monoclinic ordered TiNiGe0.5Si0.5 (space group P2_1/m) ((010) in-plane biaxial strain of +1%) was studied in PET-OMat-S (machine-learned potential), where its volume per atom equals 13.7 A^3/atom.

Within DFT (r2SCAN), tetragonal Pb3STe2 (space group I4/mmm) ((001) in-plane biaxial strain of -1.6%) is found to have a volume per atom of 31.4 A^3/atom.